First-principles data

1. an adlayer of NH2 on Sc/Si-terminated ScSi(010) (axes c < a < b), 1.16 nm² cell: rev-vdW-DF2 (remark: not checked against measurements; the surface itself rearranges) integral formation energy per adsorbate at 8.6 nm⁻², NH$_3$(g)/H$_2$(g) references -0.99 eV, integral formation energy per adsorbate at 10.3 nm⁻², NH$_3$(g)/H$_2$(g) references -0.86 eV
2. the gas-phase dissociative electron attachment e⁻ + Ru(C2H4)(CO)2 → Ru(CO)2⁻ + C2H4: PBE0-D3(BJ)//ωB97X-D3(BJ) (remark: not checked against measurements) thermochemical threshold E$_{th}$(0 K) 0.29 eV